First-principles data

* InP, S–Cd complex (S_{P}–Cd_{In}), charge 0, atom: Cd with 3 P at 2.52 Å and 1 S at 2.70 Å, part of the defect: HSE06 ΔSCF on r2SCAN geometries (remark: such values missed their lab check, which had only other elements; one k-point can split like atoms by about 0.3 eV) core-level Cd 3d binding-energy shift (relative to Cd on In's site at charge -1) 0.54 eV